Cs2HgPo2 (#12) by PBEsol (remark: without LO-TO splitting) => top optical phonon 170 cm-1
KHBr2 (I4/mcm) by r²SCAN => static permittivity 8.2
SrN3F (#11) by PBEsol => calculated smallest direct gap 4.657 eV
In3Ga5P8 (R3m) by r²SCAN => energy of formation -0.43 eV/atom
Lu4Si3GeO14 (Pm) by r²SCAN => energy of formation -3.29 eV/atom
GeSiC2 (#187), +0.5% [1-100] uniaxial strain by rev-vdW-DF2 => energy relative to the unstrained cell 0.483 meV/atom, uniaxial stress, positive in tension 2.088 GPa
Zn3AgCu2 (#123) by PBEsol => lowest optical phonon at the zone centre (negative if imaginary) 80.84 cm⁻¹, resistivity from phonons at 300 K (in the basal plane) 4.617 μΩ cm, resistivity from phonons at 300 K (along c) 5.876 μΩ cm, electron-phonon coupling constant λ 0.327, electrons' mean free path at 300 K 17.08 nm
IrNi2MgB (P4/mmm) by OFR2 => energy of formation -0.31 eV/atom